DFT results

crystal, case, theory, remark, "energy of adsorption, negative when adsorption is favorable [eV]"
O2 adsorbed on amorphous SiO2 with 4.1 Si-CH3 per nm², "coverage 0.69 per nm², intact", rev-vdW-DF2//r²SCAN+rVV10, "not checked against measurements; one small patch, and a learned potential made the glass; at best metastable, as a reacted form is lower in r2SCAN+rVV10", -0.10